Calculated properties

r²SCAN run on Rb6Li2Cu4Te3S3 (Amm2, No. 38) finished: E_form = -0.89 eV per atom
HSE06 run on Ge2NF (I-42d, No. 122) finished: calculated band gap = 0.00 eV
r2SCAN+rVV10 run on InGa3Sb4 (P-43m, No. 215) finished: net spin moment = 0.00 Bohr magnetons per atom
r²SCAN run on CaZr(PO4)2 (Pnma, No. 62) finished: volume = 12.8 Å3/atom
r2SCAN+rVV10 run on Na2Hf(BO3)2(0001) surface (R-3, No. 148) finished: ionisation energy I at the semilocal level = 4.85 eV, electron affinity χ from a semilocal functional = -0.65 eV
r2SCAN+rVV10 run on Tl2Ag2TiTe4 (P42/mcm, No. 132) finished: net spin moment = 0.00 Bohr magnetons per atom
r²SCAN run on Mg2GeSe3 (P-3m1, No. 164) finished: D_calc = 4.65 g/cm³, energy relative to competing phases = 82 meV atom⁻¹, cohesive energy = 3.47 eV per atom
r2SCAN+rVV10 run on disodium molybdate (Pnma, No. 62) finished: E_form = -2.22 eV per atom; vs measured: Na2MoO4 (Fd-3m): formation enthalpy = -2.1737 eV/atom (298 K)
HSE06 run on Zn4Ta2O9 (P-3c1) finished: calculated smallest valence-to-conduction band separation at the same k-point = 4.87 eV, calculated band gap with SOC = 4.77 eV
r²SCAN run on CsLaCo2Ni2As4 (P-4m2, No. 115) finished: E_form = -0.61 eV per atom
r²SCAN run on Ti4Ta2AuC4Cl3 (C2/m, No. 12) finished: volume = 14.3 Å3/atom
r²SCAN run on SrPdIn2 (Cmcm) finished: E_form = -0.70 eV per atom
r²SCAN run on LaCo2B2 (I4/mmm, No. 139) finished: E_form = -0.44 eV per atom
HSEsol run on Ba23PbMo8O48 (P-1, No. 2) finished: net spin moment = 0.00 Bohr magnetons per atom
r2SCAN+rVV10 run on TlGeAsO6 (P-31c) finished: volume = 11.0 Å3/atom
RPBE run on L10 platinum manganese (remark: on (101)) finished: zero-charge potential calculated with the RPBE functional = -0.05 V, areal double-layer capacitance Cdl from DFT-RPBE = 18.9 μF/cm²
r²SCAN run on Sc2W5B7(011) surface (Cmcm, No. 63) finished: surface energy per unit area = 3.20 J/m^2
r2SCAN+U run on Na20CoMo9O40 (I-4, No. 82), element: O finished: O vacancy formation energy E_vac at the surface = -0.17 eV
GGA-PBEsol run on Ho2ScHfB8(0001) surface (P6/mmm, No. 191) finished: surface energy per unit area = 2.97 J/m^2
HSE06 run on Li12Nb4O15(O2) (Cm, No. 8) finished: E_form = -2.38 eV per atom
r²SCAN run on La3Pd12ThS16 (Fm-3, No. 202) finished: D_calc = 6.55 g/cm³, energy relative to competing phases = -9 meV atom⁻¹, cohesive energy = 4.70 eV per atom, DOS at the Fermi level = 0.34 per eV per atom
r²SCAN run on LiNbFeSi(110) surface (F-43m, No. 216), no spin finished: surface energy per unit area = 2.19 J/m^2
r²SCAN run on Ti5AlSb3 (Cmcm, No. 63) finished: E_form = -0.45 eV per atom
r²SCAN run on Eu2Pt2O7 pyrochlore finished: net spin moment = 1.09 Bohr magnetons per atom